| crystal | space group | case | method | remark | result |
|---|---|---|---|---|---|
| an isolated pair of neutral O and Hf atoms | - | lowest electronic state found, relative to the separate atoms | scalar-relativistic LDA | not checked against measurements; lacks spin-orbit coupling, which matters here | energy relative to the separated atoms at R = 1.4 Å -5.990 eV; energy relative to the separated atoms at R = 1.5 Å -8.714 eV |
| amorphous phase of InGaZnO4 (270 K/ps quench) | - | O atom (bonded to 1 In and 3 Ga; 3.76 Å from the defect) at an O vacancy holding one H (charge +1; as H on metal; the missing O was bonded to 1 In, 1 Ga and 1 Zn; nearest metals Ga at 2.0 Å, In at 2.1 Å, Zn at 2.7 Å, In at 3.1 Å and Ga at 3.4 Å) | r²SCAN | such values missed their lab check; a learned potential made the glass | C_Q (e²qQ/h) of ¹⁷O 2.21 MHz; EFG asymmetry parameter η 0.71 |
| amorphous HfO2 film surface with an areal OH density of 6.7/nm² | - | (benzene)(1,3-cyclohexadiene)ruthenium adsorbed, 1.19 nm² cell | r2SCAN+rVV10 | one patch of a glass that a learned potential made | shortest distance from the molecule's H to the surface's Hf 2.84 Å; adsorbate net charge from Bader analysis 0.00 e |
| *CH2CH(C)O → *CHCH(C)O + *H over Mo(111) | - | - | harmonic transition-state theory on rev-vdW-DF2 | this method missed its lab check on barriers | base-10 logarithm of the forward reaction rate constant in s⁻¹ at 200 °C 7.2; base-10 logarithm of the forward reaction rate constant in s⁻¹ at 300 °C 8.2; base-10 logarithm of the forward reaction rate constant in s⁻¹ at 400 °C 8.9; log10 of the reverse rate constant in s⁻¹ at 300 °C, per site at unit coverages 3.8 |
| wurtzite-structure AlN containing 4.17 at.% magnesium and 4.17 at.% zirconium relative to total cations | - | stress-free, one quasi-random Al44Mg2Zr2N48 cell | r2SCAN+rVV10 | - | mean in-plane Born effective charge of Al (plane normal to c) 2.55 e; average Born effective charge of Al along the c axis 2.71 e; mean in-plane Born effective charge of Mg (plane normal to c) 1.84 e; average Born effective charge of Mg along the c axis 1.94 e; mean in-plane Born effective charge of Zr (plane normal to c) 3.67 e; average Born effective charge of Zr along the c axis 4.14 e |
| Co(0001) with 4.8 F per nm² on its terrace | - | etch step *CoF + *F → CoF2(g) (the Co is an adatom, and takes F from the terrace), 0.84 nm² cell | rev-vdW-DF2//r2SCAN+rVV10 | not checked against measurements; the open-shell product is less sure | overall energy barrier, desorption included (largest energy rise from any state to any later state) 2.65 eV |
| LaGaBi2 | P6/mmm | r2SCAN structure | LAK | without dispersion, so weakly bound layers or chains may lie too far apart | ⟨v_F⟩ 7.76 ×10⁵ m/s |
| alpha-Al2O3 | - | Nb atom occupying an Al lattice site, charge +2, no free-carrier scattering, 1e20 defects/cm³ | PBEsol (partly with r2SCAN force constants) + T-matrix and Boltzmann transport | the same calculation in r2SCAN missed its lab check on dopants that give free carriers; the defect's scattering is probably a little low | mean phonon scattering rate at 2 THz due solely to defect-induced IFC changes 0.57 ns⁻¹; mean phonon scattering rate at 3 THz due solely to defect-induced IFC changes 3.3 ns⁻¹; mean phonon scattering rate at 4 THz due solely to defect-induced IFC changes 13 ns⁻¹; mean phonon scattering rate at 6 THz due solely to defect-induced IFC changes 180 ns⁻¹; mean phonon scattering rate at 8 THz due solely to defect-induced IFC changes 150 ns⁻¹; mean phonon scattering rate at 12 THz due solely to defect-induced IFC changes 170 ns⁻¹ |
| polar orthorhombic (Pca21) Hf0.5Zr0.5O2 with Ba on 3.12% of the cation sites and compensating vacancies on 1.56% of the O sites | - | (001) film at -2% biaxial strain, one quasi-random Zr16Hf15BaO63 cell, single domain, axis 1 the long one and 3 along the polarization as counted from fluorite | PBEsol | not checked against measurements | C44 87 GPa; C55 91 GPa; C66 129 GPa |
| asymmetric 48.9° grain boundary (1 -4 0)/(-10 -2 7) (Σ51) in L12 Al3Lu | - | - | RPBE | not checked against measurements | grain boundary energy 0.82 J/m2 |
| gaseous ZnBr2 | - | name: zinc dibromide | CCSD(T)//ωB97X-D3(BJ) | not checked against measurements | IP_ad 10.81 eV; vertical electron affinity 0.40 eV; EA (adiabatic) 1.15 eV; vertical detachment energy (VDE) of the anion 2.37 eV |
| gas-phase reaction SeHCl → SeCl + H | - | - | a collision-limit estimate on r2SCAN-D4//PBE0-D3(BJ) | not checked against measurements | log10 of an upper bound on the high-pressure rate constant in s⁻¹ at 200 °C -16.5; log10 of an upper bound on the high-pressure rate constant in s⁻¹ at 300 °C -10.9; log10 of an upper bound on the high-pressure rate constant in s⁻¹ at 400 °C -6.9 |
| (0001) face of ruthenium with 25% of its hcp hollows filled by oxygen in a 2×2 superstructure | - | surface O atom (bonded to 2 Ru, and to Si of the adsorbate; 0.6 Å above the adsorbate-free surface's top heavy atom) beside reacted Si(nPr)Cl3 (split into C3H7ClSi (on O and Ru) and 2 × Cl (on Ru)), coverage 0.99 per nm² | r2SCAN on r2SCAN+rVV10 geometries | other products may be lower | initial-state Bader charge of O (no core hole) -1.31 e; final-state Bader charge of O, including the core-hole charge -0.87 e |
| hydrogen-terminated Si(001) 2×1 surface | - | band of the twist of SiH2 bonded to two Si (one mode per cell) at the reacting site before the step H* + H* → H2(g) (with one atom from each of two neighbouring top atoms that aren't dimerised (SiH-H and GeH-H); each site atom also has an outer H), 2.4 nm² cell | r2SCAN+rVV10 | - | harmonic frequency 605 cm-1; harmonic frequency ω of the deuterated analog (D for H) 428 cm-1 |
| 4H-SiC | - | P atom occupying a C lattice site complexed with a Si vacancy defect, on the hexagonal site of Si and the quasi-cubic site of C, net spin 0 μB at charge -1 and 1 μB at charge -2, in a metastable form at charge -2 | HSE06 | the same atoms are lower as another defect; such energies were too low in their lab check | vertical photoionization energy for electron emission from charge state -2 1.04 eV; vertical optical emission energy, defect to valence band, charge -2 before capture 2.10 eV |
| gaseous Pt(MeCp)Me2⁺ | - | cation of: dimethyl(methylcyclopentadienyl)platinum | ωB97M-V//ωB97X-D3(BJ) | - | lowest-energy spin multiplicity 1 |
| an isolated pair of neutral Ba and Ir atoms | - | lowest electronic state found, head-on collision, by centre-of-mass energy | scalar-relativistic r2SCAN | not checked against measurements; lacks spin-orbit coupling, which matters here | internuclear separation at closest approach for E = 1 eV 1.824 Å; internuclear separation at closest approach for E = 3 eV 1.770 Å; internuclear separation at closest approach for E = 10 eV 1.654 Å; internuclear separation at closest approach for E = 30 eV 1.484 Å; internuclear separation at closest approach for E = 100 eV 1.249 Å |
| nitrided SiO2 on (001) silicon | - | Si atom (bonded to 1 H at 1.50 Å, 1 N at 1.75 Å and 2 Si at 2.33 to 2.35 Å; bonded to the added H; 1.3 Å into the Si from the interface) at a regular Si-Si bond with added H (charge -1; 1.2 Å into the Si from the interface) in a stack | r2SCAN ΔSCF on HSE06 geometries | atoms' shifts narrowly missed their lab check; one small model of the interface; atoms move off their sites; the frozen core made Si's shifts 12% too large in test molecules | Si 2p binding energy minus its mean over interior atoms of the silicon without the defect 0.40 eV |
| a 5-layer stack of InSe in AbbA CaaC AbbA CaaC AbbA stacking | - | sites lettered from the bottom, anions in capitals | LDA | not checked against measurements | ΔV (electrostatic potential averaged over atomic sites, layer 2 − layer 1, counted from the bottom) 37.7 mV; ΔV (electrostatic potential averaged over atomic sites, layer 3 − layer 2, counted from the bottom) -16.2 mV; ΔV (electrostatic potential averaged over atomic sites, layer 4 − layer 3, counted from the bottom) 16.2 mV; ΔV (electrostatic potential averaged over atomic sites, layer 5 − layer 4, counted from the bottom) -37.7 mV |
| near-interface Si dangling bond (back bonds: 2 Si, 1 O) in a HfO2/SiO2/Si(001) stack | - | 0.6 Å into the Si from interface 1, the upper (001) face of Si against SiO2, total charge 0, reaction: Si• + H2 → Si-H + H | RPBE + transition-state theory with a kT/h prefactor | one path at one site in one model; the released atom ends up bonded, not free; the same calculation in HSE06 missed its lab check | base-10 logarithm of the zero-point-corrected forward rate in s⁻¹ at 125 °C -0.2; base-10 logarithm of the zero-point-corrected forward rate in s⁻¹ at 400 °C 5.4; common logarithm of the zero-point-corrected back-reaction rate in s⁻¹ at 125 °C 7.4; common logarithm of the zero-point-corrected back-reaction rate in s⁻¹ at 400 °C 9.9 |
| amorphous SiO2 with 4.1 OH per nm² | - | C atom (in C4H10OSi; bonded to 2 H, C and Si) of the adsorbed product of the step O-H* + O-Si(nPr)(OMe)2* → (O)2Si(nPr)(OMe)* + MeOH (earlier: Si(nPr)(OMe)3 binds at O-H and loses OMe as MeOH), coverage 0.69 per nm² | r2SCAN on r2SCAN+rVV10 geometries | one small patch, and a learned potential made the glass; the surface is metastable, as it has a lower form; the product may have lower forms | initial-state Bader charge of C (no core hole) -0.73 e; final-state Bader charge of C, including the core-hole charge -1.41 e; change in adsorbate Bader electron population from the ground state to the core-hole state (overestimates electron transfer) 0.11 |
| non-crystalline In-Ga oxide of metal composition In:Ga = 1:1 | - | O vacancy (charge +1; the missing O was bonded to 1 In and 2 Ga; nearest metals Ga at 1.7 Å, In at 1.9 Å, Ga at 2.6 Å, Ga at 3.3 Å and In at 3.4 Å) | LAK on r2SCAN geometries | not checked against measurements; a learned potential made the glass; this form is never the stable one in HSE06 | In, Ga and H hyperfine-induced ESR width (SD of the full spectrum about its centre) 206.1 mT; root-mean-square width of the entire electron spin resonance spectrum arising from indium, gallium and hydrogen hyperfine interactions (neglecting the nucleus that broadens it most) 32.4 mT; spin participation ratio (as a fraction of a cell of about 180 atoms) 0.045 |
| wurtzite-structure AlN containing 16.7 at.% zinc and 16.7 at.% hafnium relative to total cations | - | stress-free, one quasi-random Al32Zn8Hf8N48 cell, single domain | r2SCAN+rVV10 | not checked against measurements | piezoelectric stress coefficient e33 2.11 C/m2; piezoelectric stress coefficient e31 -0.66 C/m2; piezoelectric stress coefficient e15 -0.30 C/m2; substrate-clamped piezoelectric coefficient (e31,f) -1.64 C/m2 |
| CH3O adsorbed on the (111) facet of CoSi2 with Si as the terminating layer | - | - | r2SCAN+rVV10//rev-vdW-DF2 | the same calculation in rev-vdW-DF2 missed its lab check | E_form (ref. CH4(g), H2O(g), H2(g)) 0.31 eV |